{"formula": "reaction Ir(EtCp)(chd)* → Ir(cyclo[CH2CHCHCHCHCH])(EtCp)* + H* on Ir(211)", "case": "chd: 1,3-cyclohexadiene", "xc": "harmonic transition-state theory on rev-vdW-DF2", "remark": "this method missed its lab check on barriers; an adsorbate's ring lies on the surface, and has nearly left its metal; DFT didn't follow the whole path", "log10 of the forward rate constant in s⁻¹ at 200 °C": 11.3, "log10 of the forward rate constant in s⁻¹ at 300 °C": 11.5, "log10 of the forward rate constant in s⁻¹ at 400 °C": 11.7, "log10(k_rev/s⁻¹) at 300 °C, per site at unit coverages": -0.4}
{"formula": "reaction SiH2I2* → SiH2I* + I* on Si-terminated tetragonal WSi2(112) precovered with 4.0 N(CH3)2 per nm²", "case": "supercell area of 1.24 nm²", "xc": "harmonic transition-state theory on rev-vdW-DF2", "remark": "this method missed its lab check on clean surfaces' barriers; the barrier may be too high, as the path starts above the reactants' lowest state; the saddle has no imaginary mode on a rigid slab; the layer rearranges into a higher form than its reference, and a lower one may exist", "log10 of the forward rate constant in s⁻¹ at 200 °C": 3.5, "log10 of the forward rate constant in s⁻¹ at 300 °C": 5.0, "log10 of the forward rate constant in s⁻¹ at 400 °C": 6.0, "log10(k_rev/s⁻¹) at 300 °C, per site at unit coverages": -2.4, "log10 of the unblocked reaction probability per gas-surface encounter at 300 °C (no blocking by the layer)": -8.9}